Simulation summary

r²SCAN run on CaAuSb, thin film exposing the (10-10) face, with a thickness of about 8 Å finished: ionization energy = 4.39 eV
GGA-PBEsol run on InAl2P2Sb in Imm2 finished: longitudinal speed of sound in a polycrystal = 5.309 km/s, transverse speed of sound in a polycrystal = 2.883 km/s, elastic Debye temperature = 329.4 K
LDA run on Zn6GeO8 in Fm-3m finished: volume = 9.9 Å³/atom
PBEsol+SOC run on full-Heusler MnRu2Sb, Co substituting for Mn, 1 out of 8 finished: density of states within about 0.4 eV of the Fermi level = 0.667 states/eV per atom, net spin moment of the cell = 30.29 μB, largest spin moment on one atom = 3.451 μB, largest orbital moment on one atom, in size = 0.148 μB
LDA run on GaAlTeSe in P3m1, neutral Al monovacancy (site 3 of 4), 48-atom supercell, referenced to the pure elements (remark: doubtful: it includes the strain energy of another functional's geometry) finished: formation energy = 2.09 eV
LDA (VWN) run on NbBSe in R-3m, neutral Se vacancy, 24-atom cell finished: density of states within about 0.4 eV of the Fermi level = 0.266 states/eV per atom
HSE06 run on LaInOSe2 in Aem2, neutral La vacancy, 30-atom cell (remark: doubtful: the moment doesn't fit the electron count, so bands are partly filled on this k-mesh) finished: calculated widest gap near the Fermi level = 1.121 eV, calculated gap between filled and empty levels = 0.000 eV, net spin moment of the cell = 0.505 μB, largest spin moment on one atom = 0.148 μB
PET-OMat-S (machine-learned potential) run on zinc-blende BeS in F-43m, Si substituting for Be, 1 in 27 finished: substitution energy = 4.12 eV
GGA-PBEsol run on TiPt3, (100) film, about 8 Å thick, with Ni for the outermost Pt finished: density of states within about 0.2 eV of the Fermi level = 1.093 states/eV per atom
r²SCAN run on ordered PbS0.5Se0.5 in Pmmm, neutral Pb monovacancy (next to 4 S and 2 Se), 24-site supercell finished: mean outward shift of the defect site's first shell of neighbours = 0.107 Å, largest shift of a host atom = 0.135 Å
HSEsol run on (101)-oriented NbW4Mo5 surface in P4/mmm, 9.3 Å thick film finished: work function = 3.86 eV
rev-vdW-DF2 run on Rh3Cu4 in I4/mmm, Ag substituting for Rh (next to 8 Cu and 4 Rh), x_Ag = 6.67% finished: density of states within about 0.4 eV of the Fermi level = 0.908 states/eV per atom
HSE06 run on RuIr3 in I4/mmm, Fe substituting for Ir (site 2 of 2), 1 out of 24 finished: density of states within about 0.4 eV of the Fermi level = 0.629 states/eV per atom, spin polarisation near the Fermi level = -1.99 %, largest spin moment on one atom = 3.626 μB
PET-OMat-S (machine-learned potential) run on HfZrTi2S4Se4 in C2/m (remark: doubtful: it includes the strain energy of another functional's geometry) finished: formation energy = -1.29 eV/atom
rev-vdW-DF2 run on Zr2SnPtSe8 in P3m1, neutral Se monovacancy (site 1 of 8), 36-atom supercell, referenced to the pure elements (remark: doubtful: it includes the strain energy of another functional's geometry) finished: formation energy = 3.14 eV
mBEEF run on TiCo in Pm-3m finished: density of states within about 0.4 eV of the Fermi level = 0.620 states/eV per atom, spin polarisation near the Fermi level = 54.12 %, largest spin moment on one atom = 1.317 μB
LDA run on YAsS4 in P-1, sheet, 2 layers finished: ionization energy = 6.73 eV
r²SCAN run on (11-20)-oriented Ti2PdN surface in R-3m, 7.3 Å thick film finished: surface energy = 2.17 J/m2
r2SCAN+SOC run on (0001)-oriented Ru surface in R-3m, 17.1 Å thick film (remark: doubtful: it includes the strain energy of another functional's geometry) finished: surface energy = 2.62 J/m2
HSE06 run on Ga3P2As in Pm, Te substituting for As (site 1 of 2), x_Te = 12.5% finished: calculated widest gap near the Fermi level = 1.977 eV, calculated gap between filled and empty levels = 0.000 eV
GGA-PBEsol run on InGaAl2B2Sb6 in P1 finished: volume = 25.7 Å³/atom
r²SCAN run on (010)-oriented La2NiRuO6 surface in P21/c, 11.3 Å thick film finished: net magnetic moment = 0.40 μB/atom
r²SCAN run on Sr2CuCrO3S in P4/nmm finished: net magnetic moment = 0.38 μB/atom
GGA-PBEsol run on Hf2Al in P63/mmc finished: formation energy = -0.28 eV/atom